Computed values

Cu in Fm3̄m, cleavage through a sheet of Ag on Cu sites in the (100) plane, silver sheet concentration 3.92/nm², equivalent to 1 in every 4 primitive planar cells, neutral supercell, split at an interlayer distance of 1.79 Å by r2SCAN+rVV10 on r2SCAN geometries (remark: not checked against measurements) → W_sep(with Ag) − W_sep(pure) per Ag atom for rigid cleavage -0.52 eV, ideal cleavage strength (rigid separation, estimated at the opening where the r2SCAN stress peaks) 23.2 GPa, relative change in peak traction compared with the pure crystal, estimated at the r2SCAN peak opening -8.0 %